{"formula": "Li3BN2", "sg": "I41/amd", "xc": "HSE06@PBE", "calculated smallest direct gap [eV]": 4.501}
{"formula": "AlIn2PSb2", "sg": "C2/m", "xc": "DFT-PBE", "formation energy [eV per atom]": 0.0}
{"formula": "Pb2RuSnO6", "sg": "I4/m", "xc": "MACE-MPA-0 (machine-learned potential)", "remark": "without LO-TO splitting", "highest zone-center phonon frequency [cm⁻¹]": 631}
{"formula": "Bi4Mn2CdCa", "sg": "Pmm2", "xc": "DFT (LDA)", "net magnetic moment [μB per atom]": 0.0}